DFT results

formula, symmetry, case, method, remark, result
CoNi5, Cmmm, "(010) surface, 10.4 Å film", optB88-vdW, -, calculated Eg 0.00 eV
LaMnRuP2, I-4m2, "(100) surface, 8.0 Å film", r²SCAN, -, electronic density of states near the Fermi level (within about 0.2 eV) 0.528 states/eV per atom; spin polarization near the Fermi level -32.45 %; largest on-site spin moment 3.111 Bohr magnetons
PtRhW(100), "Imm2, No. 44", d_slab = 5.5 Å, LDA, -, calculated Eg 0.00 eV
Au2Cu3InSn6, "P-3m1, No. 164", "neutral Cu-on-Sn antisite (site 1 of 3), supercell size: 36 atoms, reference: pure elements", r²SCAN+SOC, doubtful: it includes the strain energy of another functional's geometry, defect formation energy 0.22 eV